Experimentally, unstrained LaAlO3 (perovskite, R-3c) has a band gap of 5.6 eV. optB88-vdW predicts that rhombohedral lanthanum aluminate (+1.6% biaxial strain in the (0001) plane) has a computed minimum direct band gap of 3.927 eV. HSE06@PBE gives Al4P3As [Amm2] (-1% biaxial strain in the (001) plane) a computed minimum direct band gap of 2.174 eV. MS2 gives Bi4O4TeSe [Cmmm] a computed minimum direct band gap of 1.033 eV. HSE06@PBE gives InGa3Al2N6 [Cm] (+1.5% biaxial strain in the (001) plane) a computed minimum direct band gap of 2.735 eV. PBEsol0 gives BaSrHf2O6 [I-42m] (+1% biaxial strain in the (110) plane) a computed minimum direct band gap of 5.935 eV. r2SCANh gives InBAl2As4 [Pm] a computed minimum direct band gap of 1.328 eV. GFN1-xTB (tight binding) predicts that SnSi9 [I-4m2] has a computed minimum direct band gap of 0.394 eV. HSE06 gives Ba2SnTiO6 [P4/mmm] a computed minimum direct band gap of 3.272 eV.